First-principles data

r2SCAN predicts that Cu3AsS4 (space group P-43m) ((001) in-plane biaxial strain of +2.4%, no out-of-plane cell relaxation) has a density of states N(E) averaged over approximately EF ± 0.2 eV of 0.341 states/eV per atom, a strain energy of 10.90 meV/atom and an average in-plane normal stress (+ tensile, − compressive) of 3.684 GPa.